Simulation summary

Crystal & Space group & System & Method & Remark & Result \\
\hline
Y2HfAs3 & P-3m1 & - & PET-OMAD-S (machine-learned potential) & - & ΔHf -1.41 eV per atom \\
monoclinic Hf2Sn2Se3S5 & #8 & - & rVV10 & - & ΔHf -0.98 eV per atom \\
hexagonal Ti2AuNiAl2 & #187 & - & PET-OMat-S (machine-learned potential) & - & elastic stiffness constant C44 38.38 GPa; VRH Poisson's ratio 0.326; longitudinal wave speed cL in a polycrystal 5.179 km/s; transverse wave speed cT in a polycrystalline solid 2.633 km/s; θD from elastic constants 354.0 K \\
monoclinic TiNbC & #8 & - & r2SCAN+SOC & - & ΔHf -0.69 eV per atom \\
orthorhombic Nb5Mo & #65 & ε_[010] = -3.6%, uniaxial & r²SCAN & - & a-axis length 4.755 Å; length of lattice vector b 13.42 Å; lattice parameter c 3.296 Å; ρ 8.854 g cm⁻³; average nearest-neighbor distance 2.753 Å; smallest first-neighbour distance of molybdenum 2.723 Å \\
MnRu2Sb & Fm-3m & - & GGA-PBEsol & - & magnetic moment 1.00 μB per atom \\
monoclinic HfZrN2Se & #12 & - & PET-OMat-S (machine-learned potential) & - & arithmetic mean of the Voigt and Reuss shear moduli 81.98 GPa; VRH Young's modulus 207.5 GPa; highest Γ-point phonon frequency of the simulation cell 656.2 1/cm; mixing energy relative to Hf2N2Se and Zr2N2Se in the P-3m1 structure 0.286 meV per atom; VRH Poisson's ratio 0.266; longitudinal wave speed cL in a polycrystal 5.604 km/s \\
tetragonal Sn2GeSi5 & #111 & - & GGA-PBEsol & without LO-TO splitting & ω_max(Γ) 434 1/cm \\